Simulation summary

formula	symmetry	system	method	remark	result
ordered Hg0.375Zn0.625S0.375Se0.625	P3m1	neutral Se-on-Zn antisite defect (SeZn) (site 4 of 5), 48-atom supercell	HSE06	-	average outward displacement of the defect's nearest neighbors 0.174 Å; maximum displacement of a host atom from its unrelaxed position 0.325 Å
ordered Ta0.625Nb0.375W	Cmm2	Hf incorporated on the Ta sublattice (HfTa) (site 5 of 5), 20% Hf-doped	PBEsol	-	mean density of states in a window of roughly ±0.4 eV centred on E_F 0.805 states/eV per atom
ZrPdSi(10-10) surface	P-62m	11.4 Å thin film	HSE06	-	mean density of states in a window of roughly ±0.2 eV centred on E_F 0.394 states/eV per atom
MoNi5(100) surface	Cmmm	5.3 Å thin film	PBEsol	-	work function φ 4.82 eV
MnCuGa	P-62m	-	PBEsol	-	B_0 134 GPa
Sc5BiSe4	Immm	(001) surface, 9.7 Å film	HSEsol	-	mean density of states in a window of roughly ±0.2 eV centred on E_F 0.439 states/eV per atom
TiIrSi	Pnma	neutral missing Si atom (VSi), 24-atom supercell	HISS	doubtful: the average over energy may be far from the value at the Fermi level itself, and can even change the other way	mean density of states in a window of roughly ±0.4 eV centred on E_F 0.332 states/eV per atom
HfS2	R-3m	sheet, 1-layer slab	rVV10	-	E_vac − E_VBM 6.54 eV
Nb2Co7	-	(001) film, about 12 Å thick, with Ru for the outermost Co	PBEsol	-	mean density of states in a window of roughly ±0.2 eV centred on E_F 1.235 states/eV per atom; spin polarization around the Fermi energy -21.46 %; largest atomic spin magnetic moment 0.901 μ_B
CdCl2	R-3m	sheet, 3-layer	rev-vdW-DF2	-	E_vac − E_VBM 8.10 eV
L1₂-ordered Pt3Ag	-	Nb incorporated on the Pt sublattice (NbPt), 1 out of 24	r2SCAN+SOC	-	mean density of states in a window of roughly ±0.4 eV centred on E_F 0.754 states/eV per atom
Sc2S3	Fddd	(100) surface, 3.7 Å film	r2SCAN+rVV10	-	conduction band minimum below the vacuum level 4.17 eV
Ti8C5	R-3m	Ta incorporated on the Ti sublattice (TaTi) (3-fold site), 1 out of 16	MS-B86bl	doubtful: it includes the strain energy of another functional's geometry	energy of substitution 0.28 eV
C15 LaCo2	Fd-3m	-	r2SCAN+rVV10	-	average volume per atom 16.1 Å³ per atom
MgLaZn	P31m	-	optB88-vdW	-	mean density of states in a window of roughly ±0.4 eV centred on E_F 0.867 states/eV per atom
Ti4Ir2Co	R-3m	neutral Co-on-Ir antisite defect (CoIr), 28-atom supercell	PBEsol	doubtful	total spin moment per cell 1.765 μ_B